Simulation summary

Crystal; Symmetry; System; Functional; Remark; Result
Ir(111)-(2×2)-O (θ = 1/4, fcc sites); -; Cl atom (bonded to Ge, and to Ir of the surface) of intact adsorbed GeCl4, surface coverage 0.98 nm⁻²; RPBE ΔSCF on r2SCAN+rVV10 geometries; "not checked against measurements; at best metastable, as a reacted form is lower"; ΔBE(Cl 2p3/2) vs. Cl bonded to Ge in GeCl4(g) (adsorbate-free surface work function Φ added) -2.63 eV
W(CO)6 adsorbed on hydroxylated m-HfO2(001), 7.6 bridging OH nm⁻²; -; molecular adsorbate, areal density 0.95 nm⁻²; r2SCAN+rVV10; -; "deformation energy of the surface 0.04 eV; adsorbate deformation energy 0.02 eV; interaction energy of the deformed adsorbate and surface -0.81 eV; E_ads,nl (nonlocal dispersion part of the adsorption energy) -0.48 eV"
a Si vacancy near the interface of nitrided SiO2 on the polar faces of 4H-SiC; -; 5.8 Å into the 4H-SiC from interface 1, the Si face, (0001), of 4H-SiC against nitrided SiO2, at a site bonded to 4 C; HSE06 hybrid DFT; one site in one model; "integrated spin density in charge state -1 1 μ_B; closest C–C distance across the vacancy at charge -1 3.25 Å; maximum on-site spin moment from Hirshfeld partitioning, on C, charge state -1 0.52 μ_B"
amorphous mixed oxide of indium, gallium and zinc in the atomic proportions 1:4:1; -; "O atom (bonded to 1 In and 2 Ga; 2.74 Å from the defect) at interstitial H (charge -1; as H on metal; nearest metals Zn at 1.7 Å, In at 1.8 Å, Ga at 2.8 Å, Ga at 2.9 Å and Ga at 3.4 Å)"; HSE06 on r2SCAN geometries; "such values missed their lab check; a learned potential made the glass; usually not the lowest form at this charge"; ¹⁷O quadrupolar coupling constant C_Q 5.30 MHz
4H-SiC; -; S–vacancy defect pair (S_C–Va_Si), 4H polytype, charge -2, on the Si site with 4 C at 1.88 to 1.89 Å and the C site with 4 Si at 1.88 to 1.90 Å, atom: S with 3 Si at 2.17 to 2.19 Å, part of the defect; r2SCAN ΔSCF; such values missed their lab check, which had only other elements; "S 2p BE shift referenced to the sulfur-on-carbon defect with charge +2 -2.56 eV; initial-state contribution to the S 2p core-level shift relative to substitutional S on the C site in charge state +2 -2.54 eV; final-state component of the S 2p CLS (vs. S_C with q = +2) -0.02 eV"
ordered Hf0.5Zr0.5O2; Pc; Ga–Ga defect pair (Ga_Hf–Ga_Hf), polar orthorhombic phase, Hf and Zr in alternate (001) planes, charge -1, spin 1/2, about C1 symmetry, nucleus: O with 1 Ga at 1.90 Å and 1 Zr at 2.19 Å, with the most spin; HSE06 hybrid DFT; this charge is never the stable one; site-projected net spin of p character (PAW sphere) 0.591 electrons
dimerized Ge(100)-(2×1) with one terminal Ge-Br bond per dimer atom; -; "etch step (*Ge)GeBr3 → *GeBr + GeBr2(g) (GeBr2 leaving; once the site has reacted with 2 Br2), simulation box with 1.28 nm² in-plane area"; RPBE//r2SCAN+rVV10; "r2SCAN+rVV10 missed its lab check on barriers; a state is metallic, and so sensitive to the k-mesh; includes the strain of a crowded layer; may include the relief of strain in an etched pit; other bonds change too; the group first parts from its back bond; the path was followed in a higher electronic state"; energy barrier for the reverse reaction, starting from an intermediate 2.21 eV
non-crystalline In-Ga oxide of metal composition In:Ga = 1:2; -; "O atom (bonded to 1 In and 2 Ga; 3.85 Å from the defect) at interstitial H (charge -1; as a hydroxyl; nearest metals Ga at 2.3 Å, In at 2.5 Å, In at 2.5 Å, In at 2.8 Å and Ga at 3.1 Å)"; r2SCAN meta-GGA; "not checked against measurements; a learned potential made the glass; metals trap two of the electrons, and in HSE06 such forms are almost never as stable as charge +1; includes a lasting rearrangement of the glass; without the cell's charged background, about 0.2 eV higher per unit of positive charge; with the core hole its sign may differ"; "O 1s XPS binding energy shift (initial-state approximation) referenced to the mean of all O sites in the defect-free film -0.37 eV; initial-state O 1s core-level binding energy shift relative to the same atom in the defect-free structure 0.21 eV"
LiF; Fm-3m; stretched along [110], otherwise unconstrained; r2SCAN meta-GGA; on a k-mesh that may miss the band edges; "calculated band gap at 0% tensile strain 10.31 eV; calculated band gap at 1% tensile strain 10.22 eV; calculated band gap at 2.5% tensile strain 10.08 eV; calculated band gap at 5% tensile strain 9.85 eV; calculated band gap at 7.5% tensile strain 9.62 eV; calculated band gap at 10% tensile strain 9.40 eV"
monoclinic ZrO2; P21/c; Ti incorporated on the Zr sublattice, charge -1, spin 1/2, about C1 symmetry, nucleus: Zr with 7 O at 2.08 to 2.27 Å, 3.45 Å from the atom with the most spin; HSE06 hybrid DFT; -; "net unpaired spin inside the atomic Voronoi polyhedron 0.002 electrons; atomic s spin population ρs (PAW sphere) 0.001 electrons; d-orbital spin population in the atom's PAW sphere 0.001 electrons"
alpha-Al2O3; R-3c; interstitial Rh, charge +1, spin 1, about S6 symmetry, nucleus: Al with 6 O at 1.82 to 2.09 Å and 1 Rh at 2.24 Å, 2.24 Å from the atom with the most spin, mean of 2 alike; DD-PBE0 on HSE06 geometries; the isotropic part lacks core polarization; "isotropic hyperfine parameter a for ²⁷Al -16.9 MHz; axial part b of the aluminum-27 hyperfine interaction (A∥ = A_iso + 2b) 0.71 MHz"
Mo; Im-3m; ordered alloy with Mg on 1 of 16 Mo sites, uncharged Mo15Mg ordered cell, symmetry Pm-3m, pulled along [100] under uniaxial stress; GGA-PBEsol; "not checked against measurements; earlier instabilities weren't tested"; "ideal tensile strength (first maximum of the true stress) 25.7 GPa; engineering strain corresponding to the ideal tensile strength 12.5 %; ideal tensile strength change (σ_alloy − σ_host)/σ_host -14.5 %"